First-principles data

Mg₂S₈ScTi₃ (space group R-3m) (u: 5.3, j: 0.68, double counting: fixed, bands: r2scan, kelvin: 600) was studied in r2SCAN+DMFT at 600 K with U = 5.3 eV, J = 0.68 eV and a fixed double counting, where its magnetic ions' share of the states at the poorer edge of the gap by DMFT, taken as 0 if there is no gap or a wide band sets it equals 0.00 %.
Within r2SCAN+DMFT at 600 K with a fixed double counting, Fe₈Hf₃Ta (space group P3m1) (double counting: fixed, kelvin: 600) is found to have a magnetic ions' share of the states at the poorer edge of the gap by DMFT, taken as 0 if there is no gap or a wide band sets it of 0.00 %.
Within r2SCAN+DMFT at 600 K with a fixed double counting, InLiMn₂ (space group Fm-3m) (double counting: fixed, bands: r2scan, kelvin: 600) is found to have a magnetic ions' share of the states at the poorer edge of the gap by DMFT, taken as 0 if there is no gap or a wide band sets it of 0.00 % and a mean lasting moment of the Mn atoms by DMFT of 3.68 μB.
Within PBEsol+DMFT at 600 K with a fixed double counting, La₅N₆Ni₂Sr (space group P4/nmm) is found to have a magnetic ions' share of the states at the poorer edge of the gap by DMFT, taken as 0 if there is no gap or a wide band sets it of 0.00 %.